* La2TeSeHF in Imm2: r2SCAN+rVV10 formation energy from the elements -2.4 eV per atom
* RbPSSe2 in Immm: DFT-HSE06 formation energy from the elements -0.7 eV per atom
* In3Sc2YSe6 in C2/m: MS2 (remark: doubtful: it includes the strain energy of another functional's geometry) formation energy from the elements -1.3 eV per atom
* AlB3NAs3 in Pm: PET-OMat-S (machine-learned potential) formation energy from the elements 0.2 eV per atom
* CaO3 in Aea2: SevenNet-0+D3(BJ) (machine-learned potential) formation energy from the elements -1.5 eV per atom
* Cs5ClI4 in Immm: rev-vdW-DF2 formation energy from the elements -1.9 eV per atom
* Cu3Au-type Ir3V: RPA@r2SCAN formation energy from the elements -0.5 eV per atom
* AlRbSi in P-6m2: WC formation energy from the elements 0.0 eV per atom
* AlIr2MnY in I-4m2: r2SCAN+rVV10 (remark: not the ground state) formation energy from the elements -0.7 eV per atom
* Ti2Si3C5 in I-4m2: DFT (LDA) formation energy from the elements -0.1 eV per atom
* ZnSbO2I in P21/m: DFT-r2SCAN (remark: doubtful: it relaxed to a cell whose proportions differ from the given one's by over 8%) formation energy from the elements -1.3 eV per atom
* Pb4Sr2Te5S in C2/m: r2SCAN+rVV10 (remark: doubtful: it includes the strain energy of another functional's geometry) formation energy from the elements -1.0 eV per atom
* Ti5Zr3N4 in Imm2: r2SCAN+SOC formation energy from the elements -1.4 eV per atom
* Ni3PtCa2 in R-3m: DFT-r2SCAN formation energy from the elements -0.4 eV per atom
* W2Ta3 in I4/mmm: DFT (LDA) (remark: doubtful: it includes the strain energy of another functional's geometry) formation energy from the elements -0.1 eV per atom
* Cu2RhSc in P4/mmm: DFT-HSE06 (remark: doubtful: it includes the strain energy of another functional's geometry) formation energy from the elements -0.6 eV per atom
* AlGa5N4Sb2 in Pmm2: DFT-HSE06 formation energy from the elements -0.2 eV per atom
* Sr2Ba2AsSbBr2 in P2/m: PET-MAD-S 1.6 (machine-learned potential) formation energy from the elements -1.9 eV per atom
* Ga2Al3N5 in Imm2: DFT-PBEsol formation energy from the elements -1.1 eV per atom
* cesium hexafluoroiodate(V) (CsIF6) in R-3m: SevenNet-l3i5 (machine-learned potential) formation energy from the elements -2.0 eV per atom
* SnHf3S8 in P2: DFT-PBEsol formation energy from the elements -1.2 eV per atom
* LaAuSTe in R-3m: r2SCAN+D3(BJ) formation energy from the elements -1.4 eV per atom
* BaMgSe2O6 in R-3: DFT-PBEsol formation energy from the elements -1.8 eV per atom
* IrV2Ti in P42/mmc: PET-OMat-S (machine-learned potential) formation energy from the elements -0.5 eV per atom